r2SCAN gives RhSrKF₆ [#149] (remark: without LO-TO splitting) a highest phonon wavenumber at q = 0 (without LO–TO splitting) of 528 cm⁻¹. MACE-MPA-0 (machine-learned potential) gives InMgNO [#26] (remark: without LO-TO splitting) a highest phonon wavenumber at q = 0 (without LO–TO splitting) of 538 cm⁻¹. SevenNet-0 (machine-learned potential) gives Al₄YSr [#119] (remark: without LO-TO splitting) a highest phonon wavenumber at q = 0 (without LO–TO splitting) of 362 cm⁻¹. r2SCAN gives SnHg₂SiAs₄ [#82] (remark: without LO-TO splitting) a highest phonon wavenumber at q = 0 (without LO–TO splitting) of 361 cm⁻¹. PBEsol gives GeSiC [#44] (remark: without LO-TO splitting) a highest phonon wavenumber at q = 0 (without LO–TO splitting) of 670 cm⁻¹. MACE-MPA-0 (machine-learned potential) predicts that Ta8Si3Ge [P422] (remark: without LO-TO splitting) has a highest phonon wavenumber at q = 0 (without LO–TO splitting) of 379 cm⁻¹. PBEsol gives MgLa2InN [P4/mmm] (remark: without LO-TO splitting) a highest phonon wavenumber at q = 0 (without LO–TO splitting) of 333 cm⁻¹. PBEsol gives Y₄Ca [#87] (remark: without LO-TO splitting) a highest phonon wavenumber at q = 0 (without LO–TO splitting) of 167 cm⁻¹.